Simulation summary

| formula | case | method | remark | result |
|---|---|---|---|---|
| hydrogen abstraction from N₂H₄* by hfac* yielding NH₂NH* and Hhfac* on the (211) face of rhodium | Hhfac: hexafluoroacetylacetone (enol), hfac: hexafluoroacetylacetonate | r²SCAN+rVV10//rev-vdW-DF2 | not checked against measurements; the slab's lower magnetic state isn't used | reaction energy (each species adsorbed separately) -0.20 eV |
| amorphous InGaZnO₄ with a low mass density of 4.75 g cm⁻³ | Zn atom (bonded to 4 O; 2.70 Å from the defect) at interstitial H (charge +1; as a hydroxyl; nearest metals Ga at 2.4 Å, Zn at 2.5 Å, Zn at 2.7 Å, Zn at 2.7 Å and Zn at 3.2 Å) | LAK on r²SCAN geometries | such values missed their lab check; a learned potential made the glass | quadrupole coupling C_Q of ⁶⁷Zn 28.8 MHz |
| the reaction CH3CH* → CH3* + CH* on Ni/Si-terminated NiSi(010) (axes b < a < c) | - | RPBE//rev-vdW-DF2 | the surface itself rearranges | activation barrier from the adsorbed reactant 1.76 eV |
| interstitial Sn in amorphous W₄N | initially placed in the largest voids and relaxed, averaged over sites | PBEsol on r²SCAN geometries | not checked against measurements; a learned potential made the glass | solution energy (against bulk Sn) 1.92 eV |
| amorphous SiO₂ with 4.1×10¹⁴ OH/cm² | reaction O-H* + Ru(dmpd)2 → O-Ru(dmpd)* + Hdmpd (Ru(dmpd)2 = bis(2,4-dimethylpentadienyl)ruthenium) at a full inhibitor layer of acetic acid (bound by AcOH + OH* → C2H3O2* + H2O; 3.4 per nm²), at a gas pressure of 10 Pa, in a 1.45 nm² simulation cell | transition-state theory on rev-vdW-DF2//r²SCAN+rVV10 | not checked against measurements; from a constrained structure, not a true saddle; one patch of a glass that a learned potential made; the slab has a lower form; with estimated vibrations | Arrhenius activation energy of the reaction from the adsorbed state (250 °C) 1.52 eV; log10 of the rate constant of the reaction from the adsorbed state in s⁻¹ (250 °C) -1.2; log10 of the reverse rate constant in s⁻¹ (250 °C) 10.5; log10 of the reaction probability per collision (250 °C) -14.7 |
| GaAs (F-43m) with C on 3.12% of the Ga sites (6.9×10²⁰ cm⁻³) | periodic array of neutral dopants, at the undoped r2SCAN lattice, no spin-orbit coupling | TASK on r²SCAN geometries | not checked against measurements; the conduction band edge is ill-defined | shift on doping of the lowest level into which the conduction band edge splits -0.952 eV; spectral weight of the lowest level into which the conduction band edge splits 29 %; shift on doping of the second-lowest level into which the conduction band edge splits 0.143 eV; spectral weight of the second-lowest level into which the conduction band edge splits 62 % |
| Ru(0001) with a terrace Cl density of 6.0 per nm² | etch step *RuOCl2 + *Cl → RuOCl3(g) (the Ru is an adatom, and takes Cl from the terrace), surface unit cell of 1.01 nm² | r²SCAN+rVV10 | not checked against measurements | reaction energy (to the adsorbed products, before desorption) 0.16 eV; reaction energy (to the adsorbed product in its lowest form found) -0.38 eV |
| missing O atom near the interface of Al₂O₃ with 4H-SiC(0001) | a-Al₂O₃/4H-SiC(000-1) C-face, interface 2, 2.2 Å into the a-Al₂O₃, site bonded to 3 Al | r2SCAN | one site in one model; shallow levels aren't counted; includes a wider rearrangement of the stack; a lower structure may be missing | stable charge with the Fermi level at the VBM of 4H-SiC 2 e; stable charge with the Fermi level at the CBM of 4H-SiC 0.00 e |
| wurtzite gallium nitride | substitutional Fe impurity at the Ga site, charge -1, spin 2, about Cs symmetry, nucleus: N with 3 Ga at 1.90 to 1.91 Å and 1 Fe at 2.06 Å, 2.06 Å from the atom with the most spin | HSE06 | - | principal ¹⁴N hyperfine value (smallest in size) 2.10 MHz; principal ¹⁴N hyperfine value (middle in size) 2.53 MHz; principal ¹⁴N hyperfine value (largest in size) 3.93 MHz; core-polarization part of the isotropic ¹⁴N hyperfine coupling -0.41 MHz |
| regular network Al-O bond near the interface of a-InGaZnO₄ with an a-Al₂O₃ overlayer | 0.3 Å into the amorphous InGaZnO4 from interface 1, total charge 0, reaction: among the atoms of Al-O + HF, a step that breaks In-O, In-O, In-O, In-O, In-O, O-Al and O-H and forms In-F, In-O, In-O, In-O, In-O, O-Al and O-H | RPBE | one path at one site in one model; may include a change elsewhere in the stack; not checked against measurements | reaction energy (final less initial state) 0.25 eV |
| amorphous HfO₂ with 6.7×10¹⁴ OH/cm² | reaction O-H* + HfCp(NMe2)3 → O-Hf(C5H5)(NMe2)2* + HNMe2 (HfCp(NMe2)3 = (cyclopentadienyl)tris(dimethylamido)hafnium) at a full inhibitor layer of butanethiol (bound by BuSH + OH* → C4H9S* + H2O; 3.3 per nm²), 1.19 nm² surface unit cell | HSE06-D3(BJ)//r²SCAN+rVV10 | not checked against measurements; one patch of a glass that a learned potential made | transition-state energy (relative to the separated reactants) 0.70 eV; activation barrier (from the adsorbed state) 1.58 eV; shift of the transition-state energy by the inhibitor (inhibited less uninhibited surface, each at its best site) 2.44 eV; reaction energy (from the separated reactants to the adsorbed products) 0.04 eV; reaction energy (from the separated reactants to the separated products) -0.05 eV |
| amorphous indium gallium oxide with an atomic In:Ga ratio of 1:1 | O atom (bonded to 1 In and 3 Ga; 3.99 Å from the defect) at interstitial H (charge +1; as a hydroxyl; nearest metals Ga at 2.4 Å, In at 2.7 Å, Ga at 2.8 Å, In at 2.9 Å and In at 3.1 Å) | r2SCAN | not checked against measurements; a learned potential made the glass; includes a lasting rearrangement of the glass; without the cell's charged background, about 0.2 eV higher per unit of positive charge; with the core hole its sign may differ | initial-state O 1s binding-energy shift (relative to its element's mean in the defect-free film) 0.07 eV; initial-state O 1s binding-energy shift (relative to the same atom without the defect) -0.02 eV |
| gas-phase reaction B(NiPr2)3 → B(NHiPr)(NiPr2)2 + propene | - | ωB97M-V//PBE0-D3(BJ) | not checked against measurements | reaction enthalpy at 298 K 36.6 kJ/mol; Gibbs energy of reaction at 298 K and 1 bar -31 kJ/mol; Gibbs energy of reaction at 500 K and 1 bar -77 kJ/mol; Gibbs energy of reaction at 700 K and 1 bar -123 kJ/mol |
| W(110) (clean surface) | reaction Mo(PhEt)2 → C16H19Mo* + H* (by C-H scission; Mo(PhEt)2 = bis(ethylbenzene)molybdenum) at a full inhibitor layer of acetic acid (bound by AcOH → C2H3O2* + ½ H2; 7.4 per nm²), 1.48 nm² surface unit cell | r²SCAN+rVV10 | not checked against measurements; a structure isn't fully relaxed; from a constrained structure, not a true saddle; the inhibitors move aside, over an unknown barrier | transition-state energy (relative to the separated reactants) 4.38 eV; activation barrier (from the adsorbed state) 5.15 eV; shift of the transition-state energy by the inhibitor (inhibited less uninhibited surface, each at its best site) 8.29 eV |
| H-terminated Si(111) with one H per top-layer Si atom | etch step (*Si)3SiH + HF(g) → (*Si)2SiHF + *SiH (HF breaking the Si-Si back bond), surface unit cell of 1.15 nm² | transition-state theory on ωB97M-V//r²SCAN+rVV10 | r2SCAN+rVV10 missed its lab check on barriers | log10 of the rate of crossing the barrier in s⁻¹ (from the gas at 1 Torr, per free site, 25 °C) -28.3; log10 of the rate of crossing the barrier in s⁻¹ (from the gas at 1 Torr, per free site, 250 °C) -14.8; log10 of the rate of crossing the barrier in s⁻¹ (from the gas at 1 Torr, per free site, 600 °C) -7.4 |
| gaseous ZrMe2 | name: dimethylzirconium | binary-encounter-Bethe (BEB) theory on Hartree-Fock orbitals with an ωB97M-V threshold | not checked against measurements; Hartree-Fock's electronic state may differ from DFT's; a ground state's spin is unsure | electron-impact ionization rate coefficient (Maxwellian electrons, kT = 2 eV) 1.6e-15 m³/s; electron-impact ionization rate coefficient (Maxwellian electrons, kT = 3 eV) 7.1e-15 m³/s; electron-impact ionization rate coefficient (Maxwellian electrons, kT = 5 eV) 3e-14 m³/s; electron-impact ionization rate coefficient (Maxwellian electrons, kT = 10 eV) 1.1e-13 m³/s |